Computed values

We ran OFR2 on Ir2PbB2 in I4/mmm, No. 139 (on the lattice of Ir2GaB2) and found that its computed electronic band gap is 0.00 eV.
We ran HSE06 on ZnMnF6 in P312, No. 149 and found that its computed electronic band gap is 4.58 eV.
We ran PBEsol on Ag3Rh3Co6Al4 in Cm, No. 8 and found that its computed electronic band gap is 0.00 eV.
When ordered Ta0.5Nb0.5 in Pmm2, No. 25 is calculated with PBEsol, the computed electronic band gap is 0.00 eV.
When α-magnesium sesquicarbide (+2% biaxial strain in the (001) plane) is calculated with HSE06, the computed electronic band gap is 2.22 eV.
We ran HSE06 on YTiAu6 in P1, No. 1 (P1 order with 67% unlike pairs) and found that its computed electronic band gap is 0.00 eV.
We ran PBEsol on Sc3AsOS2 in C2/m, No. 12 and found that its computed electronic band gap is 0.00 eV.
We ran PBEsol on ZnAu2Ga in P63/mmc (at 7.5 GPa) and found that its computed electronic band gap is 0.00 eV.
We ran HSE06+D3 on C14H4S12 in P2_1, No. 4 (-1.6% uniaxial strain along [100]) and found that its computed electronic band gap is 2.19 eV.
We ran HSE06+D3 on LaSiTe3 in P-31m, No. 162 and found that its computed electronic band gap is 1.58 eV.
When Ca2Fe2Ga2C in C2/m is calculated with TM, the computed electronic band gap is 0.00 eV.
We ran HISS on Mo4TiSTe9 in Cm, No. 8 and found that its computed electronic band gap is 0.00 eV.